β-Si$_3$N$_4$, interstitial nitrogen, charge +2, spin 1/2, about Cs symmetry, nucleus: N with 1 N at 1.17 Å and 1 Si at 1.74 Å, part of the defect and with the most spin by PBEsol on HSE06 geometries → isotropic hyperfine parameter A$_{iso}$ of ¹⁴N 19.2 MHz, dipolar hyperfine coupling T of ¹⁴N (A∥ = A$_{iso}$ + 2T) 28.4 MHz, ¹⁴N quadrupole coupling constant e²qQ/h 4.04 MHz, Voronoi atomic spin population ρ 0.506 electrons